RPBE gives Si grain-boundary diffusion in fcc Al along the Σ5 (310)[001] symmetric tilt boundary (remark: the same calculation in r2SCAN missed its lab check) a migration barrier of the pair of substitutional Si and a vacancy on Al sites (along [001]) of 0.40 eV, a migration barrier of the pair of substitutional Si and a vacancy on Al sites (along [1-30]) of 0.65 eV, a migration barrier of the Si interstitial or interstitialcy (along [001]) of 0.30 eV and a migration barrier of the Si interstitial or interstitialcy (along [1-30]) of 0.65 eV.